Computed values

Compound & Space group & System & Functional & Remark & Substitutional energy [eV] \\
\hline
rock-salt InAs & - & N on the As site, 1 in 16 & r²SCAN & doubtful & 1.3 \\
indium gallium zinc oxide (InGaZnO4) & R3m & Zr on the Zn site, 1 in 7 & SOGGA & doubtful: it includes the strain energy of another functional's geometry & -2.8 \\
Ba6SSe5 & C2/m & Cl on the Se site (site 2 of 3), 1 in 20 & r2SCAN+D3(BJ) & doubtful: it includes the strain energy of another functional's geometry & 0.0 \\
vanadium silicide (VSi2) & P3212 & Zr on the vanadium site, 1 in 9 & MACE-MPA-0 (machine-learned potential) & - & 0.5 \\